First-principles data

compound, symmetry, case, functional, result
ZrTiVN3, P3m1, "S-for-N substitution (S(N)) (next to 3 Ti and 3 V), substitution level 1/12", OFR2, density of states within about 0.4 eV of the Fermi level 0.454 states/eV per atom
Sr3InO, Pm-3m, "neutral O vacancy (V(O)), 40-atom supercell", r²SCAN+D4, density of states within about 0.4 eV of the Fermi level 0.662 states/eV per atom
Zr4CoAg3, P4/mmm, -, r2SCAN meta-GGA, density of states within about 0.4 eV of the Fermi level 0.931 states/eV per atom; spin polarisation near the Fermi level 9.38 %; largest spin moment on one atom 1.452 μB
HfRu2In, P4/mmm, "neutral In-on-Hf antisite, 32-atom cell", AM05, density of states within about 0.4 eV of the Fermi level 0.742 states/eV per atom
Nb6PtAl, Pm-3, "Ge-for-Al substitution (Ge(Al)), substitution level 1/4", DFT (PBEsol), density of states within about 0.4 eV of the Fermi level 1.153 states/eV per atom
Hf4TiC5, I4/m, -, DFT (PBEsol), density of states within about 0.4 eV of the Fermi level 0.144 states/eV per atom
Au3Ag4Sn2, C2/m, "neutral Sn-on-Ag antisite (Sn(Ag)) (next to 4 Ag, 4 Au and 4 Sn), 36-atom supercell", r2SCAN meta-GGA, density of states within about 0.4 eV of the Fermi level 0.296 states/eV per atom
Pt4AuSn, P21/m, -, HSE06 hybrid DFT, density of states within about 0.4 eV of the Fermi level 0.399 states/eV per atom